Calculated properties

[rev-vdW-DF2] As3Y4 in R-3m: mean atomic volume = 26 A^3/atom
[Boltzmann equation in r²SCAN] Y6IrO12 in R-3: wave-like tunneling fraction of the lattice thermal conductivity at room temperature from the Boltzmann transport equation with r2SCAN = 8.15 %, mean relative phonon linewidth at room temperature (r2SCAN) = 2.1 %
[r²SCAN] BBaS3 in P1: density = 3.15 g/cm^3, ΔE vs. competing phases = 43 meV atom⁻¹, cohesion energy = 4.70 eV atom⁻¹
[r²SCAN] AlInO3 in Pnma: mean atomic volume = 10 A^3/atom
[ensemble Monte Carlo (on r²SCAN's valleys corrected by HSE06)] Ba2CdAs2 in Cmc21: electron peak velocity v_peak = 1.10 10⁷ cm/s, field E at which electron vd reaches 90% of v_max = 18 kV/cm, electron mobility parallel to the electric field (Monte Carlo) = 630 cm²/(V s), average electron velocity over the first 50 nm at 100 kV/cm = 2.09 10⁷ cm/s
[r²SCAN] Li2NaPb3 in P6/mmm: net magnetization = 0.0 μB/atom
[r²SCAN] MgN2Ti in I41/amd, (100) surface: valence band maximum below the vacuum level = 4.2 eV
[Meep, on PBEsol] antiperovskite Er3TlC in Pm-3m, gap: HSE06, wavelength: 365, period: 100, width: 30, height: 150: wire-grid polarizer extinction ratio at 365 nm = 30.1 dB, transmittance of the wire-grid polariser at a wavelength of 365 nm = 66 %
[r²SCAN+rVV10] La4SrTe5 in I4/m: modulus of elasticity in shear = 26 GPa, Young's modulus = 68 GPa
[r²SCAN] Zr4GaC2 in P63/mmc, spin-orbit: if heavy: line resistivity at 8 nm linewidth and 300 K (square cross-section, r2SCAN with any spin-orbit coupling correction) = 45.9 μΩ·cm
[LDA] L21 HfInPd2, (211) surface (remark: perhaps lowered by a distortion): surface energy σ = 1.8 J/m^2
[r²SCAN] GaGd3O in Pm-3m: mean atomic volume = 22 A^3/atom